[r2SCAN+rVV10 on rescaled r2SCAN geometries] MoP (molybdenum monophosphide) (P-6m2, No. 187), nitrogen trapped by the molybdenum vacancy (remark: not checked against measurements): log₁₀ c_v for 50% N trapping at 100 °C (c_v in vacancies per host atom) = -14.2, log₁₀ c_v for 50% N trapping at 400 °C (c_v in vacancies per host atom) = -8.1, log₁₀ c_v for 50% N trapping at 800 °C (c_v in vacancies per host atom) = -5.3
[HSE06] arsenic dangling bond (backed by two gallium atoms and one indium atom) with added chlorine near the interface of In0.5Ga0.5As(110) with Al2O3, d = 1.0 Å from interface 2 into In0.5Ga0.5As, lower In0.5Ga0.5As(110)/Al2O3 interface (remark: one site in one model; the passivant doesn't stay bonded at the defect; the defect moves or rebonds away from this site; this method missed its lab check): isotropic 75As hyperfine parameter at the most spin-polarized atom in charge state -1 = -13.1 MHz
[PBEsol on HSE06 geometries] zincblende gallium monoarsenide, defect pair of an As-on-Ga antisite defect and a Ga vacancy defect, charge 0, spin 1/2, about C1 symmetry, nucleus: As with 4 Ga at 2.45 to 2.48 Å, 4.05 Å from the atom with the most spin (remark: probably depends on the cell's size; the isotropic part lacks core polarization; in a test radical the isotropic part was over 25% off the all-electron value): isotropic hyperfine coupling to arsenic-75 = 17.6 MHz, ⁷⁵As dipolar hyperfine coupling A_dip (A∥ = A_iso + 2A_dip) = 17.5 MHz
[r2SCAN with HSE06 band edges + a polaron self-interaction correction] zincblende aluminum monophosphide (F-43m, No. 216), Rh replacing Al (remark: less sure for a partly filled d or f shell): (+1/0) thermodynamic transition level above the valence band edge = 0.93 eV, (+1/0) thermodynamic transition level below the conduction band edge = 1.36 eV
[r2SCAN-D4//ωB97X-D3(BJ)] the gas-phase protolysis WOCl3F + HF → WOCl2F2 + HCl (remark: the same calculation in ωB97M-V missed its lab check on activation energies): enthalpy of the singlet transition state relative to the separated reactants at 298 K = 6.0 kJ mol⁻¹
[r2SCAN+rVV10] wurtzite Zn0.67Mg0.33O with In on 4.17% of the cation sites and compensating vacancies on 2.08% of the cation sites, stress-free, one quasi-random Zn29Mg16In2O48 cell, single domain (remark: not checked against measurements; functionals disagree widely): piezoelectric stress constant e33 = 1.79 C/m²
[B2GP-PLYP-D3(BJ)//ωB97X-D3(BJ)] the gas-phase dissociative ionization e⁻ + CrO2(OH)(OtBu) → CrO2(OtBu) + OH⁺ + 2 e⁻ (remark: not checked against measurements; the double hybrid and the other functionals disagree; spin-contaminated): E_th (thermochemical, 0 K) = 19.03 eV
[r2SCAN] substitutional Ga on the As site near the interface of In0.5Ga0.5As grown pseudomorphically on InP(001), in the In0.5Ga0.5As, 1.0 Å away from interface 1, site bonded to 1 gallium and 3 indium atoms (remark: one site in one model; one charge is only metastable; not converged with the cell's size; the same calculation in HSE06 missed its lab check): +1/0 trap level above the In0.5Ga0.5As valence band edge = -0.21 eV, 0/-1 trap level above the In0.5Ga0.5As valence band edge = 0.25 eV
[r2SCAN with half a core hole] amorphous Ga-Zn oxide (Ga:Zn = 1:1), O atom (neighbours Zn at 1.89 Å (which has 4 O), Zn at 1.90 Å (4 O), Zn at 1.91 Å (4 O)), defect-free, quenched sample 3, 1 eV broadening, energy scale calibrated to ZnO's measured peak (remark: such values missed their lab check; a learned potential made the glass): rising-edge energy at 0.25 Mb in the O K-edge absorption spectrum = 531.91 eV, intensity-weighted mean energy of the O K-edge absorption (528–548 eV) = 538.77 eV, location of the 1st of 3 maxima in the O K-edge absorption cross-section = 536.2 eV, O K-edge photoabsorption peak location (no. 2 of 3) = 540.1 eV, oxygen K-edge NEXAFS peak position (3rd peak out of 3) = 545.7 eV
[RPBE on r2SCAN geometries] amorphous SiO2 bearing F, in a rearranged configuration, one impact of a neutral 25 eV Ar atom, incidence normal to the surface, impact site 0.1 Å from the uppermost Si atom, passing 0.89 Å from F sitting 0.8 Å above the top and 0.10 Å from Si sitting 0.4 Å below the top, target at 0 K (remark: not checked against measurements; one trajectory, not a mean; a learned potential made the glass): reaction energy for initial slab + free projectile → relaxed slab + outgoing species at rest = 3.19 eV
[r2SCAN+rVV10//rev-vdW-DF2] decomposition of surface-bound MoCl5 to surface-bound MoCl4 and Cl on Mo(321) with 16.2 coadsorbed B atoms per nm², supercell area of 1.11 nm² (remark: the same calculation in rev-vdW-DF2 missed its lab check on clean surfaces' barriers; the search may have missed a lower arrangement of the layer): energy of the activated complex relative to the reactant in the gas phase = -4.09 eV
[r2SCAN+rVV10] amorphous WO3, reaction W-O + HCl → W-Cl + H-O of one molecule with one W-O bond, at one 1.76 Å bond picked for a low product, with the attacked W bonded to 5 O, and the leaving O to 2 W at an angle of 126° to the bond (remark: a learned potential made the glass; its cells are open ones, with large voids; the molecule splits at another bond first): computed band gap E_g of the simulation cell (Γ point, product) = 2.53 eV
[rev-vdW-DF2//r2SCAN+rVV10] Ge(111), with one H on each top Ge atom, etch step (*Ge)GeHF2 + HF(g) + H2O(g) → *GeH + GeHF3(g) + H2O(g) (HF breaking the last Ge-Ge back bond, with H2O as the proton's relay), 1.25 nm² cell (remark: r2SCAN+rVV10 missed its lab check on barriers; a lower path may exist): activation energy from the adsorbed state = 1.62 eV, ΔE‡ measured from the separated reactants = 0.73 eV, reverse barrier height measured from the adsorbed product state = 0.93 eV
[optB88-vdW//rev-vdW-DF2] decomposition of HCOOH* to CHOH* + O* over Ru(0001) in the presence of coadsorbed cyclopentadienyl (Cp) at 1.9 nm⁻², supercell area of 1.59 nm² (remark: the same calculation in rev-vdW-DF2 missed its lab check on clean surfaces' barriers): E_TS − E_IS, with the adsorbed reactant as initial state = 0.73 eV
[DD-PBE0 on r2SCAN geometries] interstitially incorporated Co in amorphous AlN, -1 charge state, Fermi level at the middle of the gap, averaged over supercells using the most stable site in each (remark: not checked against measurements; a learned potential made the glass): solution energy with a gas-phase Co atom as reference = -0.98 eV
[HSE06 on r2SCAN geometries] amorphous InGaZnO_x (In/Ga/Zn molar ratio 1/3/6), O atom (bonded to 1 Ga and 3 Zn; 2.76 Å from the defect) at an O vacancy holding two H (charge 0; as two H on metals; the missing O was bonded to 1 Ga and 3 Zn; nearest metals Ga at 1.6 Å, Zn at 2.1 Å, Zn at 2.2 Å, Zn at 2.7 Å and Zn at 3.4 Å) (remark: such values missed their lab check; a learned potential made the glass): ¹⁷O NMR quadrupolar coupling parameter C_Q = 2.71 MHz